Computed values

Compound	Case	Functional	Remark	Result
freestanding (111)-oriented HfO2 thin film 3 cation layers thick, cut from the ferroelectric orthorhombic Pca2_1 phase	c as the polar axis, uptake of 4 H2O per surface in a 45 Å² cell	r2SCAN+rVV10	not checked against measurements; some molecules are loosely bound and turn easily; sensitive to the arrangement of H; the k-mesh can miss a band edge	EA (bulk band edge, positive polar face) 0.54 eV; EA (bulk band edge, negative polar face) 3.00 eV
freestanding rutile-type TiO2 (P42/mnm) nanosheet with (110) faces and a thickness of 4 cation layers	1 adsorbed NH3 per face in a 2×1 cell (38 Å²)	one-shot HSE06 on r2SCAN+rVV10 orbitals and geometries	not checked against measurements; sensitive to the arrangement of H; one-shot gaps come out too wide in this compound; the k-mesh can miss a band edge	E_vac − E_CBM(bulk) averaged over both faces 2.46 eV
a free-standing (111) film of 5 cation layers cut from monoclinic (P21/c) ZrO2	with 3 H2O taken up on each face per 49 Å² cell	one-shot HSE06 on r2SCAN+rVV10 orbitals and geometries	not checked against measurements; sensitive to the arrangement of H; the k-mesh can miss a band edge	E_vac − E_CBM(bulk) averaged over both faces 2.16 eV
free-standing (010) slab of monoclinic (P21/c) Hf0.5Zr0.5O2 with 6 cation layers	Hf and Zr ordered on alternate planes, bare 2×1 slab	HSE06 on r2SCAN+rVV10 geometries	not checked against measurements; the k-mesh can miss a band edge	E_vac − E_CBM(bulk) averaged over both faces 3.56 eV